[RPBE ΔSCF on r2SCAN+rVV10 geometries] bare Pd(111), Cl atom (bonded to 3 Pd of the surface) of reacted SiCl4 (split into Cl3Si (on Pd) and Cl (on Pd)), coverage 0.95 per nm² (remark: its lab check passed, but had no case like this; other products may be lower): core-level Cl 2p3/2 binding energy (from the Fermi level, calibrated to one measured line) = 198.09 eV
[PBEsol ΔSCF on r2SCAN+rVV10 geometries] OH-terminated m-HfO2(001) (7.6 bridging OH nm⁻²), Cl atom (bonded to Hf of the surface; accepting an H bond from O) of reacted HCl (split into Cl (on Hf) and H (on O)), at a coverage of 0.95/nm² (remark: its lab check passed, but had no case like this; other products may be lower): core-level Cl 2p3/2 binding energy (from the vacuum level of the adsorbate-free surface, calibrated to one measured line) = 203.20 eV